Simulation summary

Sc3Ga5O12 (space group P2_1, no. 4)
functional: the Wannier-Mott model (on r2SCAN's masses and permittivity)
remark: by the Wannier-Mott model
calculated exciton binding energy included in the optical gap: 0.30 eV

NaAlSeS (space group Pna2_1, no. 33)
functional: the Wannier-Mott model (on r2SCAN's masses and permittivity)
remark: by the Wannier-Mott model
calculated exciton binding energy included in the optical gap: 0.21 eV

α-sodium metathioantimonite
functional: the Wannier-Mott model (on r2SCAN's masses and permittivity)
remark: by the Wannier-Mott model
calculated exciton binding energy included in the optical gap: 0.05 eV